one excess Au atom in hydrogenated a-SiCN at 39 at.% H (q = 0 e, averaged over the simulation cells) was studied in r2SCAN (remark: the glass is a bond-switching model; charge or spin leaves the guest in some cells), where its Bader charge of Au at the transition state of migration equals -0.06 e, its M_tot (migration transition state) equals 1 Bohr magnetons, its d_min(Au–X), X = any atom, migration saddle point equals 1.88 Å and its distortion energy of the amorphous matrix at the saddle point for migration equals 1.83 eV.